DFT results

Crystal, Symmetry, System, Theory, Remark, Wave number within the harmonic approximation [1/cm]
quartz (SiO₂), P3₂21, "F substitutional on O paired with the Si vacancy (F_O–V_Si), charge -2, C1 symmetry, local vibrational mode: the only one, mainly a stretch of Si-F, in a phonon gap", PBEsol at r2SCAN's lattice, "its lab check passed, but had no case like this", 949